First-principles data

Ca2NbN3 (Cmc21), at 300 K by r2SCAN -> frequency ω at which the normalized cumulative κ_L of 100 nm grains reaches 50% 107 cm^-1, frequency ω at which the normalized cumulative κ_L of 100 nm grains reaches 90% 226 cm^-1
Nd3BeCrS7 (P63), at 300 K by r2SCAN -> frequency ω at which the normalized cumulative κ_L of 100 nm grains reaches 50% 48 cm^-1, frequency ω at which the normalized cumulative κ_L of 100 nm grains reaches 90% 175 cm^-1
orthorhombic perovskite thulium orthoferrite, at 300 K by r2SCAN+U -> frequency ω at which the normalized cumulative κ_L of 100 nm grains reaches 50% 76 cm^-1, frequency ω at which the normalized cumulative κ_L of 100 nm grains reaches 90% 309 cm^-1
Co2MnSe4 (C2/m), at 600 K by r2SCAN -> frequency ω at which the normalized cumulative κ_L of 100 nm grains reaches 50% 73 cm^-1, frequency ω at which the normalized cumulative κ_L of 100 nm grains reaches 90% 146 cm^-1
Rb2V3O8 (P4bm), at 300 K by r2SCAN+U -> frequency ω at which the normalized cumulative κ_L of 100 nm grains reaches 50% 156 cm^-1, frequency ω at which the normalized cumulative κ_L of 100 nm grains reaches 90% 375 cm^-1
Cr2VO5 (I41/amd), at 300 K by r2SCAN+U -> frequency ω at which the normalized cumulative κ_L of 100 nm grains reaches 50% 129 cm^-1, frequency ω at which the normalized cumulative κ_L of 100 nm grains reaches 90% 308 cm^-1
Cu2CrS4 (I-42m), at 300 K by r2SCAN+rVV10 -> frequency ω at which the normalized cumulative κ_L of 100 nm grains reaches 50% 71 cm^-1, frequency ω at which the normalized cumulative κ_L of 100 nm grains reaches 90% 155 cm^-1
InPO4·2H2O (P21/c), at 300 K by r2SCAN -> frequency ω at which the normalized cumulative κ_L of 100 nm grains reaches 50% 58 cm^-1, frequency ω at which the normalized cumulative κ_L of 100 nm grains reaches 90% 116 cm^-1
IrPTe (P213), at 600 K by r2SCAN -> frequency ω at which the normalized cumulative κ_L of 100 nm grains reaches 50% 91 cm^-1, frequency ω at which the normalized cumulative κ_L of 100 nm grains reaches 90% 131 cm^-1
Fe4TeSe3 (Amm2), at 300 K by r2SCAN+rVV10 -> frequency ω at which the normalized cumulative κ_L of 100 nm grains reaches 50% 50 cm^-1, frequency ω at which the normalized cumulative κ_L of 100 nm grains reaches 90% 134 cm^-1
Mn2FeNbO6 (R3), at 600 K by r2SCAN+U -> frequency ω at which the normalized cumulative κ_L of 100 nm grains reaches 50% 79 cm^-1, frequency ω at which the normalized cumulative κ_L of 100 nm grains reaches 90% 198 cm^-1
BaGaAlTe4 (P4/nbm), at 600 K by r2SCAN+rVV10 -> frequency ω at which the normalized cumulative κ_L of 100 nm grains reaches 50% 33 cm^-1, frequency ω at which the normalized cumulative κ_L of 100 nm grains reaches 90% 90 cm^-1